Calculated properties

- F-43m GaP(110) on Fd-3m Ag2MoO4(110): r²SCAN+rVV10 with HSE06 band edges valence band offset ΔE_v (positive if lower in Ag₂MoO₄) 1.63 eV, conduction band offset ΔE_c (positive if lower in Ag₂MoO₄) 0.348 eV
- P-3m1 Cs₂PtC₂ (10-10)/I-4 Cu₂ZnSnS₄ (001) interface, coincidence cell 3: r²SCAN+rVV10 with HSE06 band edges valence band offset ΔE_v (positive if lower in Cu₂ZnSnS₄) 0.839 eV, conduction band offset ΔE_c (positive if lower in Cu₂ZnSnS₄) 1.02 eV
- I4/mcm BaTe2(112) on F-43m GaAs(110): r²SCAN+rVV10 with HSE06 band edges valence band offset ΔE_v (positive if lower in GaAs) 0.312 eV, conduction band offset ΔE_c (positive if lower in GaAs) 0.0860 eV
- Pmc2₁ ScAlN₂ (110) [wurtzite (10-10)]/Fd-3m Ge (110) interface: r²SCAN+rVV10 with HSE06 band edges valence band offset ΔE_v (positive if lower in Ge) -2.53 eV, conduction band offset ΔE_c (positive if lower in Ge) 1.01 eV
- F-43m YNiSb (100)/Fm-3m ScN (100) interface: r²SCAN+rVV10 with HSE06 band edges valence band offset ΔE_v (positive if lower in ScN) 0.651 eV, conduction band offset ΔE_c (positive if lower in ScN) 0.128 eV
- R-3m Sb₂Te₃ (0001)/Fm-3m SrS (100) interface: r²SCAN+rVV10 with HSE06 band edges valence band offset ΔE_v (positive if lower in SrS) 0.741 eV, conduction band offset ΔE_c (positive if lower in SrS) -2.46 eV
- Cm AlGa₃N₄ (010) [wurtzite (11-20)]/Fd-3m Ca₂Ta₂O₇ (100) interface: r²SCAN+rVV10 with HSE06 band edges valence band offset ΔE_v (positive if lower in Ca₂Ta₂O₇) -0.284 eV, conduction band offset ΔE_c (positive if lower in Ca₂Ta₂O₇) -0.263 eV
- Immm Rb₂PtS₂ (001)/C2/m As₂Te₃ (201) interface, coincidence cell 2: r²SCAN+rVV10 with HSE06 band edges valence band offset ΔE_v (positive if lower in As₂Te₃) 0.203 eV, conduction band offset ΔE_c (positive if lower in As₂Te₃) 1.95 eV
- R3m InSe (0001)/Pmc2₁ AlInN₂ (110) [wurtzite (10-10)] interface: r²SCAN+rVV10 with HSE06 band edges valence band offset ΔE_v (positive if lower in AlInN₂) 0.161 eV, conduction band offset ΔE_c (positive if lower in AlInN₂) -1.23 eV
- F-43m AlSb (110)/C2/m As₂Te₃ (201) interface: r²SCAN+rVV10 with HSE06 band edges valence band offset ΔE_v (positive if lower in As₂Te₃) 0.343 eV, conduction band offset ΔE_c (positive if lower in As₂Te₃) 1.23 eV
- I-43m Li3NbO4(100) on Fm-3m GeTe(100): r²SCAN+rVV10 with HSE06 band edges valence band offset ΔE_v (positive if lower in GeTe) -3.03 eV, conduction band offset ΔE_c (positive if lower in GeTe) 2.17 eV
- Pm-3m BaZrO₃ (100)/P6₃mc CdSe (10-10) interface: r²SCAN+rVV10 with HSE06 band edges valence band offset ΔE_v (positive if lower in CdSe) -1.29 eV, conduction band offset ΔE_c (positive if lower in CdSe) 1.93 eV
- F-43m SiGe(110) on F-43m HoAuSn(110): r²SCAN+rVV10 with HSE06 band edges (remark: 4f levels left out) valence band offset ΔE_v (positive if lower in HoAuSn) -0.0608 eV, conduction band offset ΔE_c (positive if lower in HoAuSn) 0.907 eV
- P-3m1 SrMg2As2(0001) on P63/mmc BN(0001): r²SCAN+rVV10 with HSE06 band edges valence band offset ΔE_v (positive if lower in BN) 3.48 eV, conduction band offset ΔE_c (positive if lower in BN) -0.182 eV
- Cmcm KCuO₂ (110)/F-43m GaAs (110) interface: r²SCAN+rVV10 with HSE06 band edges valence band offset ΔE_v (positive if lower in GaAs) -1.76 eV, conduction band offset ΔE_c (positive if lower in GaAs) -0.123 eV
- P63mc CdSe(10-10) on F-43m BP(100): r²SCAN+rVV10 with HSE06 band edges valence band offset ΔE_v (positive if lower in BP) -0.428 eV, conduction band offset ΔE_c (positive if lower in BP) -0.921 eV